First-principles data

transition-state theory on r2SCAN+rVV10 run on bare (110) face of molybdenum, reaction C6H9* + H2 → hexyne + H* at a full inhibitor layer of 3-hexyne (bound by hexyne → C6H9* + ½ H2; 3.3 per nm²), 1.54 nm² surface unit cell, gas-phase pressure of 10 Pa (remark: this method missed its lab check on layers' densities and losses; a lower path may exist; the reference surface relaxed to a lower form; the saddle covers only part of the step; the saddle may be that of another motion; the top comes before the co-reactant splits) finished: Arrhenius activation energy of the surface reaction starting from the adsorbed state at 250 °C = 0.70 eV, log10(A / s⁻¹) for the reaction from the adsorbed state at 250 °C = 13.5, base-10 logarithm of the unimolecular rate constant from the adsorbed state in s⁻¹ at 250 °C = 6.7, log10(k_rev/s⁻¹) at 250 °C = -1.0, log10 of the reactive sticking coefficient at 250 °C = -14.6
HSE06 run on H_i in a-In-Ga-Zn-O (In:Ga:Zn = 1:3:6), N = 4 sites, environment 1 Ga + 1 Zn, mean (remark: a learned potential made the glass; probably too shallow; leaves out levels buried in the valence band) finished: EKS − E_CBM for the occupied H level, q = -1 = -2.09 eV
harmonic transition-state theory on rev-vdW-DF2 run on the reaction CHCHCCH2O* + O* → CCHCCH2O* + OH* on Ru(10-11) (remark: this method missed its lab check on barriers) finished: log10 of the forward rate coefficient in s⁻¹ per surface site at 200 °C, for unit coverages of the reactants = 0.1, log10 of the forward rate coefficient in s⁻¹ per surface site at 300 °C, for unit coverages of the reactants = 2.4, log10 of the forward rate coefficient in s⁻¹ per surface site at 400 °C, for unit coverages of the reactants = 4.0, log10(k_rev/s⁻¹) at 300 °C, per site at unit coverages = 5.9
r2SCAN-D4//ωB97X-D3(BJ) run on gas-phase dissociation SnCl3(OMe) → SnCl3 + OCH3 (remark: not checked against measurements) finished: energy required to break the bond at T = 0 K = 2.78 eV
r2SCAN+rVV10 run on monoclinic (P21/c) HfO2 with Sn on 12.5% of the cation sites, stress-free, one quasi-random Hf28Sn4O64 cell finished: ⟨Z*⟩ of Sn = 4.53 e, ⟨Z*⟩ of Hf = 5.12 e, ⟨Z*⟩ of O = -2.52 e
r2SCAN on r2SCAN+rVV10 geometries run on amorphous organosilicate dielectric (SiCOH) containing one -CH3 group per silicon atom (simulated as Si22C22O33H66), reaction Si-O + HBr → Si-Br + H-O of one molecule with one Si-O bond, attack on Si bonded to 3 O and 1 C, cleaving one typical 1.63 Å bond to O that bridges 2 Si at 148° (remark: the same calculation in r2SCAN+rVV10 missed its lab check on reaction energies; the glass is a bond-switching model) finished: reaction energy relative to the gas-phase molecule and the pristine glass (negative = exothermic) = 0.74 eV
RPBE ΔSCF on r2SCAN+rVV10 geometries run on bare cubic TaN(100), distorted, N atom (bonded to 2 C and Si, and to Ta of the surface) of intact adsorbed SiMe3(NMe2), coverage 0.65 per nm² (remark: not checked against measurements; the thin slab distorts; the surface is metastable, as it has a lower form; the slab is probably too thin, so it may be 0.4 eV off; at best metastable, as a reacted form is lower; the hole is probably overscreened in this small cell) finished: N 1s core-electron binding energy shift (ΔCEBE) from N with 2 C and one Si as bonded neighbours in an isolated DMATMS molecule, adsorbate-free work function added = 0.18 eV
r2SCAN+rVV10 run on O adsorbed on clean Al(110), coverage 26.7 nm⁻², 0.90 nm² surface cell (remark: a rebuilt layer, which a real surface needn't reach) finished: ⟨q_Bader⟩ before modification, lifted surface Al bonded to 4 added O = -0.01 e, final mean Bader charge on lifted surface Al with 4 bonds to added O = 2.58 e, mean interatomic distance r(Al–Al) in the intact back bonds before the surface is modified, for a lifted surface Al that goes on to bind 4 added O = 2.788 Å, mean Al–Al back-bond length after modification (intact bonds, lifted surface Al bound to 4 added O) = 2.928 Å